First-principles data

crystal  space group  case  functional  ΔE vs. the undeformed cell [meV per atom]  mean in-plane stress (negative in compression) [GPa]
tetragonal B<sub>2</sub>AsSb  P-4m2  -1.5% biaxial strain in the (001) plane  PET-OMAD-S+D3(BJ) (machine-learned potential)  4.981  -3.566